DFT results

Formula	Symmetry	System	Functional	Remark	Result
AlMo3	Pm-3n, cubic	O interstitial migration, under 1 bar each of H2O and H2, as if the solution stayed dilute and no compound formed	PBEsol + harmonic transition-state theory on rescaled r²SCAN geometries and vibrations	not checked against measurements	log10 permeability in atoms/(m·s) at 100 °C -16.7; log10 permeability in atoms/(m·s) at 400 °C 0.0; log10 permeability in atoms/(m·s) at 800 °C 7.9
CoSi	P213	O migration by the interstitial mechanism, under 1 bar each of H2O and H2, as if the solution stayed dilute and no compound formed	r²SCAN+rVV10 + harmonic transition-state theory on rescaled r²SCAN geometries and vibrations	not checked against measurements	log10 permeability in atoms/(m·s) at 100 °C -41.2; log10 permeability in atoms/(m·s) at 400 °C -13.9; log10 permeability in atoms/(m·s) at 800 °C -1.1
NTa2	P-31m, trigonal	F interstitial migration, in the fastest direction, within the (001) plane, under 1 bar of F2, as if the solution stayed dilute and no compound formed	r²SCAN+rVV10 + harmonic transition-state theory on rescaled r²SCAN geometries and vibrations	not checked against measurements; reaching this path from the most stable site may cost more; beyond the dilute limit, so only a formal value	log10 permeability in atoms/(m·s) at 100 °C 11.3; log10 permeability in atoms/(m·s) at 400 °C 14.1
AlOs	Pm-3m, cubic	Cl interstitial migration, under 1 bar of Cl2, as if the solution stayed dilute and no compound formed	r²SCAN + harmonic transition-state theory	not checked against measurements; the small cell strains the saddle, raising its energy; the barrier differs much at the rougher settings that chose the path	log10 permeability in atoms/(m·s) at 100 °C -77.7; log10 permeability in atoms/(m·s) at 400 °C -35.2; log10 permeability in atoms/(m·s) at 800 °C -15.4
AlIr	Pm-3m, cubic	O interstitial migration, under 1 bar each of H2O and H2, as if the solution stayed dilute and no compound formed	RPBE + harmonic transition-state theory on rescaled r²SCAN geometries and vibrations	not checked against measurements; the real crystal is probably full of vacancies, unlike this ideal one	log10 permeability in atoms/(m·s) at 100 °C -27.9; log10 permeability in atoms/(m·s) at 400 °C -6.4; log10 permeability in atoms/(m·s) at 800 °C 3.7
Ni	Fm-3m, cubic	Cl interstitial migration, ferromagnetic, under 1 bar each of HCl and H2, as if the solution stayed dilute and no compound formed	RPBE + harmonic transition-state theory	not checked against measurements	log10 permeability in atoms/(m·s) at 100 °C -64.8; log10 permeability in atoms/(m·s) at 400 °C -28.3; log10 permeability in atoms/(m·s) at 800 °C -11.2
Si2Ti	Fddd, orthorhombic	S interstitial migration, at rest S takes a site of Si and pushes that atom out, with a the shortest axis and c the longest, in the fastest direction, along [001], under 1 bar each of H2S and H2, as if the solution stayed dilute and no compound formed	r²SCAN+rVV10 + harmonic transition-state theory on rescaled r²SCAN geometries and vibrations	not checked against measurements	log10 permeability in atoms/(m·s) at 100 °C -27.6; log10 permeability in atoms/(m·s) at 400 °C -6.3; log10 permeability in atoms/(m·s) at 800 °C 3.6
Pt	Fm-3m	N migration by the interstitial mechanism, under 1 bar each of NH3 and H2, as if the solution stayed dilute and no compound formed	RPBE + harmonic transition-state theory on rescaled r²SCAN geometries and vibrations	the same calculation in r2SCAN missed its lab check on diffusivities; run without spin, though r2SCAN would give the crystal moments	log10 permeability in atoms/(m·s) at 100 °C -35.4; log10 permeability in atoms/(m·s) at 400 °C -9.0; log10 permeability in atoms/(m·s) at 800 °C 3.5